Simulation summary

Calculations on interstitial K in amorphous La2Si2O7 (mean over sites) with HSE06 (remark: this method failed its lab check; a learned potential made the glass; the carrier often lies away from the defect) yield a donor level (1+/0) above E<sub>v</sub> of 4.95 eV and a donor level (1+/0) below E<sub>c</sub> of 0.88 eV.

With HSE06, we obtain for Ag on the Zr site in amorphous ZrO (atomic ratio Zr:O = 33.3:66.7) (average over sites) (remark: this method failed its lab check; a learned potential made the glass) an acceptor level (0/1-) above E<sub>v</sub> of 0.95 eV, an acceptor level (0/1-) below E<sub>c</sub> of 4.26 eV, a double acceptor level (1-/2-) above E<sub>v</sub> of 1.92 eV, a double acceptor level (1-/2-) below E<sub>c</sub> of 3.29 eV, a triple acceptor level (2-/3-) above E<sub>v</sub> of 2.31 eV and a triple acceptor level (2-/3-) below E<sub>c</sub> of 2.89 eV.

Calculations on Pd on the Si site in amorphous SiO (atomic ratio Si:O = 33.3:66.7) (average over sites) with HSE06 (remark: this method failed its lab check; a learned potential made the glass; HSE06 spreads holes too much in silica) yield a donor level (1+/0) above E<sub>v</sub> of 0.88 eV, a donor level (1+/0) below E<sub>c</sub> of 6.62 eV, an acceptor level (0/1-) above E<sub>v</sub> of 2.82 eV, an acceptor level (0/1-) below E<sub>c</sub> of 4.67 eV, a double acceptor level (1-/2-) above E<sub>v</sub> of 5.10 eV and a double acceptor level (1-/2-) below E<sub>c</sub> of 2.39 eV.

Calculations on B in an interstitial position in amorphous ZnSnO (atomic ratio Zn:Sn:O = 20:20:60) (average over sites) with r²SCAN (remark: the same calculation in HSE06 failed its lab check; a learned potential made the glass; only 3 of 6 sites gave a value) yield a transition level (3+/1+) above E<sub>v</sub> of 1.17 eV.